DFT results

## YW2MoO8 (P2/c)
r2SCAN+U results
number of electrons in occupied 2p states per O atom: 4.9
band center ε_2p − E_VBM of occupied O states: -4.51 eV

## Ca2Pd4GaGe3 (P-4m2)
r2SCAN meta-GGA results
number of electrons in occupied 4d states per Pd atom: 9.3
centre of gravity of the occupied Pd 4d states with respect to the Fermi energy: -3.67 eV
number of electrons in occupied 4s states per Ga atom: 1.3
centre of gravity of the occupied Ga 4s states with respect to the Fermi energy: -6.46 eV
number of electrons in occupied 4p states per Ga atom: 2.3
centre of gravity of the occupied Ga 4p states with respect to the Fermi energy: -3.14 eV

## Zn3Ga4Al2 (P3m1, trigonal)
r2SCAN meta-GGA results
number of electrons in occupied 3p states per Al atom: 2.3
centre of gravity of the occupied Al 3p states with respect to the Fermi energy: -4.40 eV

## Li3CdGa (P21/m, monoclinic)
r2SCAN meta-GGA results
number of electrons in occupied 4d states per Cd atom: 10
centre of gravity of the occupied Cd 4d states with respect to the Fermi energy: -9.14 eV
number of electrons in occupied 4s states per Ga atom: 1.3
centre of gravity of the occupied Ga 4s states with respect to the Fermi energy: -6.18 eV
number of electrons in occupied 4p states per Ga atom: 3.0
centre of gravity of the occupied Ga 4p states with respect to the Fermi energy: -2.22 eV

## Ca4Cr7Al51 (P-3m1, trigonal)
r2SCAN meta-GGA results
number of electrons in occupied 3d states per Cr atom: 5.6
centre of gravity of the occupied Cr 3d states with respect to the Fermi energy: -1.88 eV
number of electrons in occupied 3p states per Al atom: 2.2
centre of gravity of the occupied Al 3p states with respect to the Fermi energy: -4.01 eV

## La3ZnSn2 (Pnma, orthorhombic)
r2SCAN meta-GGA results
number of electrons in occupied 5d states per La atom: 2.2
centre of gravity of the occupied La 5d states with respect to the Fermi energy: -1.50 eV
number of electrons in occupied 4f states per La atom: 0.1
centre of gravity of the occupied La 4f states with respect to the Fermi energy: -1.14 eV
number of electrons in occupied 3d states per Zn atom: 9.9
centre of gravity of the occupied Zn 3d states with respect to the Fermi energy: -7.34 eV

## Mg3In4Ga2 (C2/c, monoclinic)
r2SCAN meta-GGA results
number of electrons in occupied 4p states per Ga atom: 2.5
centre of gravity of the occupied Ga 4p states with respect to the Fermi energy: -3.29 eV

## Pd8AlSn2 (Immm, orthorhombic)
r2SCAN meta-GGA results
number of electrons in occupied 5p states per Sn atom: 2.5
centre of gravity of the occupied Sn 5p states with respect to the Fermi energy: -3.89 eV

## Y2MnAl3 (P63/mmc)
r2SCAN meta-GGA results
number of electrons in occupied 4d states per Y atom: 2.2
centre of gravity of the occupied Y 4d states with respect to the Fermi energy: -1.90 eV
number of electrons in occupied 3d states per Mn atom: 5.5
centre of gravity of the occupied Mn 3d states with respect to the Fermi energy: -3.13 eV
number of electrons in occupied 3p states per Al atom: 2.4
centre of gravity of the occupied Al 3p states with respect to the Fermi energy: -2.82 eV

## C16H16NOP (P21)
r2SCAN+rVV10 results
number of electrons in occupied 2p states per C atom: 2.9
band center ε_2p − E_VBM of occupied C states: -5.12 eV
number of electrons in occupied 1s states per H atom: 0.7
band center ε_1s − E_VBM of occupied H states: -5.87 eV
number of electrons in occupied 3p states per P atom: 3.1
band center ε_3p − E_VBM of occupied P states: -1.88 eV

## ZrZnSb2 (P4/mmm, tetragonal)
r2SCAN meta-GGA results
number of electrons in occupied 5p states per Sb atom: 3.6
centre of gravity of the occupied Sb 5p states with respect to the Fermi energy: -3.51 eV

## Y2Mg3Pt4 (P21/c, monoclinic)
r2SCAN meta-GGA results
number of electrons in occupied 4d states per Y atom: 2.1
centre of gravity of the occupied Y 4d states with respect to the Fermi energy: -3.00 eV
number of electrons in occupied 5d states per Pt atom: 9.3
centre of gravity of the occupied Pt 5d states with respect to the Fermi energy: -3.31 eV

## Cr2RhTe6 (P-31m, trigonal)
r2SCAN+rVV10 results
number of electrons in occupied 3d states per Cr atom: 4.9
centre of gravity of the occupied Cr 3d states with respect to the Fermi energy: -1.93 eV
number of electrons in occupied 4d states per Rh atom: 8.3
centre of gravity of the occupied Rh 4d states with respect to the Fermi energy: -2.62 eV
number of electrons in occupied 5s states per Te atom: 1.8
centre of gravity of the occupied Te 5s states with respect to the Fermi energy: -11.14 eV

## half-Heusler DyPtBi
r2SCAN meta-GGA results
number of electrons in occupied 5d states per Dy atom: 2.1
centre of gravity of the occupied Dy 5d states with respect to the Fermi energy: -3.01 eV
number of electrons in occupied 5d states per Pt atom: 9.0
centre of gravity of the occupied Pt 5d states with respect to the Fermi energy: -3.80 eV
number of electrons in occupied 6s states per Bi atom: 1.7
centre of gravity of the occupied Bi 6s states with respect to the Fermi energy: -11.79 eV

## Mg2Cu6As5 (I4/mmm, tetragonal)
r2SCAN meta-GGA results
number of electrons in occupied 3d states per Cu atom: 9.7
centre of gravity of the occupied Cu 3d states with respect to the Fermi energy: -3.30 eV
number of electrons in occupied 4s states per As atom: 1.8
centre of gravity of the occupied As 4s states with respect to the Fermi energy: -11.50 eV
number of electrons in occupied 4p states per As atom: 4.2
centre of gravity of the occupied As 4p states with respect to the Fermi energy: -3.96 eV

## YNiIr2Si2 (Imma)
r2SCAN meta-GGA results
number of electrons in occupied 4d states per Y atom: 2.1
centre of gravity of the occupied Y 4d states with respect to the Fermi energy: -3.33 eV
number of electrons in occupied 3d states per Ni atom: 8.9
centre of gravity of the occupied Ni 3d states with respect to the Fermi energy: -2.68 eV
number of electrons in occupied 5d states per Ir atom: 8.1
centre of gravity of the occupied Ir 5d states with respect to the Fermi energy: -3.73 eV

## RbMgPO4 (magnesium rubidium phosphate) (Pnma, orthorhombic)
r2SCAN meta-GGA results
number of electrons in occupied 4p states per Rb atom: 6.0
band center ε_4p − E_VBM of occupied Rb states: -8.99 eV
number of electrons in occupied 3p states per P atom: 1.0
band center ε_3p − E_VBM of occupied P states: -4.62 eV
number of electrons in occupied 2p states per O atom: 5.2
band center ε_2p − E_VBM of occupied O states: -2.34 eV

## Na2WF7 (C2/c, monoclinic)
r2SCAN+U results
number of electrons in occupied 5d states per W atom: 2.9
band center ε_5d − E_VBM of occupied W states: -5.67 eV
number of electrons in occupied 2p states per F atom: 5.6
band center ε_2p − E_VBM of occupied F states: -4.78 eV

## La2RhSn4 (Amm2, orthorhombic)
r2SCAN meta-GGA results
number of electrons in occupied 5s states per Sn atom: 1.4
centre of gravity of the occupied Sn 5s states with respect to the Fermi energy: -7.31 eV
number of electrons in occupied 5p states per Sn atom: 2.6
centre of gravity of the occupied Sn 5p states with respect to the Fermi energy: -2.34 eV

## RbH2TeCl8 (P-1, triclinic)
r2SCAN+rVV10 results
number of electrons in occupied 5p states per Te atom: 2.6
number of electrons in occupied 3p states per Cl atom: 5.4
centre of gravity of the occupied Cl 3p states with respect to the Fermi energy: -2.52 eV

## ScHfRu (Amm2)
r2SCAN meta-GGA results
number of electrons in occupied 3d states per Sc atom: 1.8
centre of gravity of the occupied Sc 3d states with respect to the Fermi energy: -1.63 eV
number of electrons in occupied 5d states per Hf atom: 3.0
centre of gravity of the occupied Hf 5d states with respect to the Fermi energy: -2.09 eV
number of electrons in occupied 4d states per Ru atom: 7.4
centre of gravity of the occupied Ru 4d states with respect to the Fermi energy: -2.37 eV

## La4CuGe3 (Pmm2, orthorhombic)
r2SCAN meta-GGA results
number of electrons in occupied 4s states per Ge atom: 1.4
centre of gravity of the occupied Ge 4s states with respect to the Fermi energy: -8.26 eV
number of electrons in occupied 4p states per Ge atom: 2.9
centre of gravity of the occupied Ge 4p states with respect to the Fermi energy: -2.22 eV

## PbB12H12 (P31c, trigonal)
r2SCAN meta-GGA results
number of electrons in occupied 6s states per Pb atom: 1.9
band center ε_6s − E_VBM of occupied Pb states: -5.41 eV
number of electrons in occupied 6p states per Pb atom: 0.8
band center ε_6p − E_VBM of occupied Pb states: -3.41 eV
number of electrons in occupied 2p states per B atom: 2.4
band center ε_2p − E_VBM of occupied B states: -2.55 eV

## MoPt12Zn3 (P4/mmm, tetragonal)
r2SCAN meta-GGA results
number of electrons in occupied 4d states per Mo atom: 5.1
centre of gravity of the occupied Mo 4d states with respect to the Fermi energy: -3.59 eV
number of electrons in occupied 5d states per Pt atom: 9.0
centre of gravity of the occupied Pt 5d states with respect to the Fermi energy: -3.53 eV
number of electrons in occupied 3d states per Zn atom: 10
centre of gravity of the occupied Zn 3d states with respect to the Fermi energy: -7.10 eV